| crystal | case | theory | shortest bond length from Fe to the ligand's ring N [Å] | longest bond length from Fe to the ligand's ring N [Å] | min. Fe–water bond length [Å] | longest Fe–OH2 bond length [Å] |
|---|---|---|---|---|---|---|
| [Fe(CH2N5)2(H2O)4] in water | octahedral, quintet, ligand bound by 2 ring N; ligand, in any protonation state: 5-aminotetrazolate | B3LYP-D4/C-PCM with no outer waters | 2.118 | 2.123 | 2.207 | 2.224 |